{"formula": "SrCaGe", "sg": "Pnma", "case": "temperature: 300", "xc": "Boltzmann equation in r²SCAN", "lattice thermal conductivity (κxx + κyy + κzz)/3 at room temperature (r2SCAN, BTE) [W m⁻¹ K⁻¹]": 1.83, "smallest eigenvalue of the κL tensor at room temperature (r2SCAN-BTE) [W m⁻¹ K⁻¹]": 1.71, "κL,max/κL,min at room temperature (r2SCAN, BTE)": 1.11, "average relative linewidth ⟨Γ/ω⟩ at room temperature from the r2SCAN phonon Boltzmann equation [%]": 1.53, "relative coherence contribution to the lattice thermal conductivity at room temperature (BTE, r2SCAN) [%]": 7.61}